Simulation summary

crystal & space group & theory & bulk modulus K [GPa] \\
\hline
NbMnB2 & Pnma & DFT (r2SCAN) & 254 \\
Zr6ZnN & P-1 & DFT (r2SCAN) & 107 \\
Hf2PtAl3 & P63/mmc & DFT (r2SCAN) & 154 \\
Y3Pd7Si4 & C2/m & DFT (r2SCAN) & 137 \\
HfIrCu4 & F-43m & DFT (r2SCAN) & 201 \\
BaMg3Pd & Pm-3m & DFT (r2SCAN) & 39 \\
AgCoTe4 & C2/m & r2SCAN+rVV10 & 49 \\
HfNi2Zn3 & P6/mmm & DFT (r2SCAN) & 154 \\